Simulation summary

formula; space group; system; measured; functional; remark; surface formation energy [J m⁻²]
PdNiGe2; P2_1/m, no. 11; (010) slab, 3.6 Å slab; -; PBE; -; 1.0
V2MoRu; Fm-3m, no. 225; (110) slab, 4.2 Å slab; -; r²SCAN; -; 2.9
ordered In0.5Al0.5P0.5As0.5; R3m, no. 160; (11-20) slab, 6.1 Å slab; -; PBE+rVV10L; doubtful: it includes the strain energy of another functional's geometry; 0.7
PdNiIn3; P3m1, no. 156; (11-20) slab, 4.4 Å slab; -; revPBE; doubtful: it includes the strain energy of another functional's geometry; 0.8
Fe3NiP2; Pmn2_1, no. 31; (100) slab, 5.3 Å slab; -; PET-OMat-S (machine-learned potential); -; 1.9
InAl2N3; P3m1; (11-20) surface, 8.1 Å film; -; PBE+D3; doubtful: it includes the strain energy of another functional's geometry; 1.9
PtNiAl3; P3m1, no. 156; (11-20) slab, 8.3 Å slab; -; SevenNet-l3i5 (machine-learned potential); -; 1.4
NbPS; Immm, no. 71; (001) slab, 6.0 Å slab; -; MACE-MPA-0 (machine-learned potential); -; 1.5
Pt2Si3; P63/mmc; (0001) surface, 6.0 Å film; -; optB88-vdW; doubtful: it includes the strain energy of another functional's geometry; 1.3
Ta2MoCN2; Amm2; (010) surface, 9.1 Å film; -; PBEsol; -; 3.7
GaAlSe3; Cc; (010) surface, 6.8 Å film; -; PBEsol; doubtful: it includes the strain energy of another functional's geometry; 0.1
Ti5C2N3; C2/m, no. 12; (100) slab, 6.7 Å slab; -; optB88-vdW; doubtful: it includes the strain energy of another functional's geometry; 2.2
Pb3Se2Te; Immm; (001) surface, 13.2 Å film; -; PET-OMat-S (machine-learned potential); -; 0.3
L10 NiPt; P4/mmm; (110) surface, 9.5 Å film; -; PBEsol; -; 2.4
zinc-blende mercury(II) selenide; -; (110) slab, 15.5 Å slab; -; PBE; -; 0.1
In; Im-3m; (111) surface, 5.5 Å film; In (phase not stated): mean surface energy 0.674 J/m² (high temperature, printed temperature unit doubtful); PBE; -; 0.3
Ru3Ni; Pmmm; (110) surface, 6.5 Å film; -; PBEsol; -; 2.5
IrAl3; C2/m, no. 12; (010) slab, 5.8 Å slab; -; PBEsol; -; 1.7
Co2Ag; I4/mmm; (110) surface, 7.5 Å film; -; EAM (force field); -; 1.5
L12 Fe3Ni; Pm-3m; (111) surface, 4.1 Å film; -; EAM (force field); -; 1.4
hcp Re; P63/mmc; (11-20) surface, 5.5 Å film; -; r2SCAN+SOC; doubtful: it includes the strain energy of another functional's geometry; 3.4
Y2Ni2BiSb; R3m; (11-20) surface, 6.8 Å film; -; BLYP; doubtful: it includes the strain energy of another functional's geometry; 1.0
zinc monoselenide (ZnSe); -; (110) slab, 8.1 Å slab; surface energy 0.6 J/m² ((110) face, fracture energy, fracture experiments); PBEsol; -; 0.4
ordered Cd0.5Hg0.5Te; Pmc2_1, no. 26; (110) slab, 11.9 Å slab; -; r2SCAN+D4; doubtful: it includes the strain energy of another functional's geometry; 0.2
radium (Ra); Im-3m, no. 229; (110) slab, 14.3 Å slab; -; PBEsol; -; 0.3
breithauptite (NiSb); P63/mmc; (10-10) surface, 10.2 Å film; -; PET-MAD-S 1.6 (machine-learned potential); -; 0.9
ZrTa2C3; Immm; (001) surface, 4.8 Å film; -; vdW-DF-cx; doubtful: it includes the strain energy of another functional's geometry; 4.4
In4NP3; R3m, no. 160; (11-20) slab, 6.1 Å slab; -; SevenNet-l3i5 (machine-learned potential); -; 0.5
Cd2ZnS2Se; Imm2; (100) surface, 6.1 Å film; -; PBE+D3(BJ); doubtful: it includes the strain energy of another functional's geometry; 0.6
NiPd; R-3m, no. 166; (11-20) slab, 6.7 Å slab; -; PBE; -; 1.7
GaAl4P4As; R3m; (11-20) surface, 3.9 Å film; -; PET-MAD-S 1.6+D3(BJ) (machine-learned potential); -; 0.9
ScAlN2; P3m1; (11-20) surface, 6.7 Å film; -; LDA; doubtful: it includes the strain energy of another functional's geometry; 1.7